We ran r²SCAN+rVV10 on the reaction As-As + HCl → As-Cl + H-As of one molecule with one As-As bond in amorphous As2Se3 (at one 2.48 Å bond picked as typical, with the attacked As bonded to 2 Se and 1 As, and the leaving As to 2 Se and 1 As at angles of 97° and 102° to the bond, with the molecule beside it, before it reacts) (remark: a learned potential made the glass) and found that its q_Bader(attacked As) is 0.36 e, its Bader charge q(As) of the leaving atom is 0.36 e, its Bader charge q of the Cl from the incoming molecule is -0.44 e and its Bader charge q(H) of the transferred atom is 0.32 e.